[DFT (PBEsol)] Cl3Cs2I3Pt (R3m): formation enthalpy = -1.2 eV/atom
[DFT (PBE)] pyrite-type Bi2Pt (Pa-3): formation enthalpy = -0.2 eV/atom
[DFT (PBE)] AsGa3P2 (I-4m2): formation enthalpy = -0.4 eV/atom
[PBE+D3(BJ)] InAlSe3 (Cm): formation enthalpy = -0.6 eV/atom
[rev-vdW-DF2] SnGe5C2 (P3m1): formation enthalpy = 0.5 eV/atom
[DFT (PBEsol)] antiperovskite Fe2NNi2 (P4/mmm): formation enthalpy = -0.1 eV/atom
[rev-vdW-DF2] GeSTe3 (Cm): formation enthalpy = 0.0 eV/atom
[rev-vdW-DF2] BiRuO3 (P4mm): formation enthalpy = -1.0 eV/atom
[r2SCAN+rVV10] Sb3ScSe2Te4 (Pm) (remark: doubtful: it includes the strain energy of another functional's geometry): formation enthalpy = -0.5 eV/atom
[PET-OMat-S (machine-learned potential)] TaWRu6 (P4/mmm): formation enthalpy = -0.1 eV/atom
[DFT (PBE)] Mg4Sb2O9 (P-3c1): formation enthalpy = -2.1 eV/atom
[DFT (PBEsol)] Ga4Ni (I4/mmm): formation enthalpy = -0.2 eV/atom
[r2SCAN+rVV10] AlB3N2As2 (P3m1): formation enthalpy = 0.2 eV/atom
[SevenNet-l3i5 (machine-learned potential)] AlGaNP (Pmc21): formation enthalpy = -0.5 eV/atom
[rev-vdW-DF2] Cd2BVO6 (R3) (remark: doubtful: it includes the strain energy of another functional's geometry): formation enthalpy = -1.9 eV/atom
[DFT (PBEsol)] Au4OS (P-43m): formation enthalpy = 0.0 eV/atom
[MACE-MPA-0 (machine-learned potential)] MgO4Y2 (I4/mmm): formation enthalpy = -3.2 eV/atom
[DFT (PBE)] WSi3O8 (C2/m): formation enthalpy = -2.2 eV/atom
[DFT (r2SCAN)] Al5Ta3 (Pmmm) (remark: doubtful: it includes the strain energy of another functional's geometry): formation enthalpy = -0.3 eV/atom
[DFT (PBEsol)] AgCu5Sn6 (P-3m1): formation enthalpy = -0.1 eV/atom
[DFT (r2SCAN)] AlGaIn2O6 (R3) (remark: doubtful: it includes the strain energy of another functional's geometry): formation enthalpy = -2.2 eV/atom
[PET-OMAD-S+D3(BJ) (machine-learned potential)] HgZnSe2 (P-3m1): formation enthalpy = -0.2 eV/atom
[AM05+SOC] Ge4SiSn (P3m1) (remark: doubtful: it includes the strain energy of another functional's geometry): formation enthalpy = 0.1 eV/atom
[PBE+U] Ca5Fe4NO13 (Pm): formation enthalpy = -2.2 eV/atom
[DFT (PBEsol)] CaFe2P2 (I4/mmm): formation enthalpy = -1.0 eV/atom
[SevenNet-0 (machine-learned potential)] baddeleyite (O2Zr): formation enthalpy = -3.4 eV/atom [expt.: formation enthalpy -259 kcal/mol (monoclinic, 298 K)]
[DFT (PBE)] LaNbSi2 (Pmn21): formation enthalpy = -0.6 eV/atom
[MACE-MPA-0 (machine-learned potential)] CuOScSe (Pmm2): formation enthalpy = -1.6 eV/atom
[SevenNet-0 (machine-learned potential)] Ba2LiO4Sc (P4/mmm): formation enthalpy = -2.7 eV/atom
[DFT (PBE)] Er2Fe2In4Sm (P-1): formation enthalpy = -0.2 eV/atom
[DFT (r2SCAN)] HfS4Sn (P-4m2) (remark: doubtful: it includes the strain energy of another functional's geometry): formation enthalpy = -0.9 eV/atom
[MACE-MPA-0 (machine-learned potential)] PbHgSe2 (R-3m): formation enthalpy = -0.3 eV/atom